| Crystal | Space group | Case | Theory | Remark | Result |
|---|---|---|---|---|---|
| LiTl | Pm-3m | r2SCAN structure | PBEsol + Boltzmann transport with a constant relaxation time | the same calculation in r2SCAN missed its lab check on Hall coefficients for a constant mean free path | ordinary weak-field Hall coefficient at 295 K (negative if electron-like) -0.017 ×10⁻¹⁰ m³/C |
| amorphous Si3N4 with 4.3 NH2 and 4.3 NH per nm² | - | methoxo(methyl)bis(methylcyclopentadienyl)hafnium adsorbed on a full inhibitor layer of butanal (bound by butanal → C4H8O*; 0.9 per nm²), 1.16 nm² cell, gas at 10 Pa | transition-state theory on ωB97M-V//r2SCAN+rVV10 | not checked against measurements; one patch of a glass that a learned potential made; the slab has a lower form; with estimated vibrations | log10 of the equilibrium fractional coverage by the intact molecule, ignoring reactions (250 °C) -3.7 |
| F_i in a-In-Zn-O (In:Zn = 2:1) | - | mean over 5 sites with 2 In around the defect's anion, Fermi level at the conduction band minimum, against ½F2 | HSE06 | a learned potential made the glass; not checked against measurements | formation energy (charge -1) -2.80 eV |
| sapphire (Al2O3) | - | substitutional Br on the O site (BrO), N↑ − N↓ equivalent to 0 μB at q = +5 and 1 μB at q = +4 | DD-r2SCAN | it has rearranged away from the named sites; one charge is never the lowest (negative U); an unsure charge correction | mass-weighted displacement ΔQ between the charge states (+5/+4) 3.06 amu^½ Å; largest displacement of an atom between the charge states (+5/+4) 0.29 Å |
| HfO2/SiO2 dielectric stack on the (001) surface of Si0.75Ge0.25 constrained in plane to the Si lattice constant | - | O atom (bonded to 2 Si at 1.62 Å with an angle of 147°; 2.5 Å into the amorphous SiO2 from the Si0.75Ge0.25/SiO2 interface at the channel's upper face) in a stack | HSE06 | one small model of the interface; the alloy is an ordered stand-in | intrinsic-atomic-orbital (IAO) charge of O (ground state) -0.92 e |
| the reaction Ir(EtCp)(chd)* + O* → Ir(cyclo[C(CHCH3)CHCHCHCH])(chd)* + OH* on Ir(111) | - | chd: 1,3-cyclohexadiene | harmonic transition-state theory on RPBE//rev-vdW-DF2 | - | log10 of the forward rate constant in s⁻¹ (200 °C, per site at unit coverages) 3.5; log10 of the forward rate constant in s⁻¹ (300 °C, per site at unit coverages) 5.4; log10 of the forward rate constant in s⁻¹ (400 °C, per site at unit coverages) 6.8; log10 of the backward rate constant in s⁻¹ (300 °C, per site at unit coverages) -3.8 |
| isolated Cu⁰–Rh⁰ atom pair | - | different orbitals for different spins, lowest state found | scalar-relativistic r2SCAN | - | expectation value of S² (0.7 Å apart) 0.00; expectation value of S² (0.8 Å apart) 0.00; expectation value of S² (0.9 Å apart) 0.00; expectation value of S² (1 Å apart) 0.00; expectation value of S² (1.1 Å apart) 0.00; expectation value of S² (1.2 Å apart) 0.00 |
| Si–O bond cleavage in Si(OH)3-OSi(OH)3 (a cluster model of SiO2) by OH⁻ in aqueous solution | - | associative pathway, 6 additional explicit waters, etchant concentration 1 mol/L | LC-ωPBE-D3(BJ)/SMD//B3LYP-D4 | this method missed its lab check | Gibbs energy barrier at 25 °C (largest rise from the reactants or any minimum reached first) 61.1 kJ/mol; log10 of the Eyring rate per bond in s⁻¹ (25 °C, 1 mol/L of etchant) 2.1 |